Simulation summary

formula	symmetry	system	theory	calculated widest DOS gap near the Fermi level EF [eV]	calculated E_gap (HOMO-LUMO) [eV]
Sc2MnTiO6	R3, no. 146	substitutional Bi on the Ti site (BiTi), 1 out of 4	r²SCAN+rVV10	1.468	0.105
MgHgSe2	P21/m, no. 11	neutral Hg self-interstitial (Hg_i), calculated in a cell of 32 atoms	mTASK	0.925	0.925
Mg3CdSn2O6	Pm, no. 6	neutral Mg vacancy (VMg) (site 1 of 3), calculated in a cell of 24 atoms	HSE06+D3	1.117	1.117
Rb2TeBr4I2	I4/m, no. 87	-	GAM	1.763	1.763